{"compound": "Sc2MnTeO8", "space_group": "Cmmm, #65", "method": "mBJ", "maximum spin magnetic moment on a single atom [μB]": 2.567}
{"compound": "Mo2Se3Te", "space_group": "C2/m, #12", "system": "2D form, number of layers: 2", "method": "HISS+SOC", "conduction-band effective mass [m_0]": 0.58}
{"compound": "zircon-type ScAsO4", "space_group": "I41/amd", "method": "SCAN", "remark": "doubtful: it includes the strain energy of another functional's geometry", "E_form [eV/atom]": -2.53}
{"compound": "(10-10) Hf6ZrTi2 surface", "space_group": "P6/mmm, #191", "system": "16.8 Å thick", "method": "PBEsol", "work function Φ [eV]": 3.46}
{"compound": "MgTeMoO6", "space_group": "P2_12_12, #18", "system": "2D form, 1 layer thick", "method": "rVV10", "E_vac − E_CBM [eV]": 5.05}
{"compound": "(010) Ag2SiTe3 surface", "space_group": "Imm2, #44", "system": "12.9 Å thick", "method": "mBEEF", "work function Φ [eV]": 4.93}
{"compound": "Y3Sc2", "space_group": "R-3m", "system": "(11-20) surface, 3.4 Å film", "method": "r2SCAN", "calculated bandgap [eV]": 0.00}
{"compound": "YZr3Al8", "space_group": "P3m1, #156", "method": "r2SCAN", "E_form [eV/atom]": -0.59}
{"compound": "TiSnS4", "space_group": "I-4, #82", "system": "Al at the Ti position (Al_Ti), 1-in-5 replacement", "method": "MACE-MPA-0 (machine-learned potential)", "energy of substitution [eV]": 1.07}
{"compound": "AcHO2", "space_group": "P21", "method": "PBEsol", "remark": "without LO-TO splitting", "highest Γ-point phonon frequency [1/cm]": 3277}
{"compound": "(001) RuRh2 surface", "space_group": "I4/mmm, #139", "system": "5.7 Å thick", "method": "r2SCAN", "density of states within about 0.2 eV of the Fermi energy [states/eV per atom]": 1.279}
{"compound": "Bi6Se2S4Te3", "space_group": "Cm, #8", "method": "r2SCAN+D3(BJ)", "E_form [eV/atom]": -0.40}
{"compound": "MgNbOsGa", "space_group": "F-43m, #216", "method": "MACE-MPA-0 (machine-learned potential)", "Hill-averaged shear modulus GH [GPa]": 50.84, "Hill-averaged Young's modulus [GPa]": 140.7, "C11 [GPa]": 228.2, "C12 [GPa]": 188.3, "C44 [GPa]": 93.21, "Poisson's ratio (Hill)": 0.384}
{"compound": "MnIn2GeO6", "space_group": "R3, #146", "system": "Sb at the Mn position (Sb_Mn), 1-in-4 replacement", "method": "r2SCAN", "lattice parameter along the a axis [Å]": 5.353, "unit-cell parameter c [Å]": 14.39, "average distance from the dopant site to its 3 nearest neighbors [Å]": 2.069, "ΔV_atom/V_atom [%]": 3.805}
{"compound": "Al2CO", "space_group": "I-42d, #122", "system": "N at the O position (N_O), 1-in-8 replacement", "method": "PBEsol", "energy of substitution [eV]": 3.80}
{"compound": "Fe5Al8", "space_group": "I-43m", "system": "Zn substituting for Al (11-fold site), 1 in 16", "method": "PBEsol", "density of states within about 0.4 eV of the Fermi energy [states/eV per atom]": 0.517, "spin polarisation near the Fermi level [%]": -44.05, "total magnetic moment per cell [μB]": 14.92, "maximum spin magnetic moment on a single atom [μB]": 1.894}